Simulation summary

compound & space group & case & functional & result \\
\hline
Rh2Cu5 & C2/c & (001) surface, 10.0 Å film & mBEEF & density of states N(E) averaged over approximately EF ± 0.2 eV 0.856 states/eV per atom \\
Pd3SiSr3 & P-1 & - & HSEsol & density of states N(E) averaged over approximately EF ± 0.4 eV 0.373 states/eV per atom \\
RbK2P & Fm-3m & As substituting for P, 1 in 8 & rMS-RPBEl & substitutional energy -0.45 eV \\
Fe3Ir8 (100) & C2/m & d_slab = 4.1 Å & HSE06 & calculated electronic band gap 0.00 eV \\